[rev-vdW-DF2] Ti2MoWS2Te6 in Cm (remark: doubtful: it includes the strain energy of another functional's geometry): alloy formation enthalpy from the P3m1 parent compounds TiMoSTe3 and TiWSTe3 = -0.566 meV/atom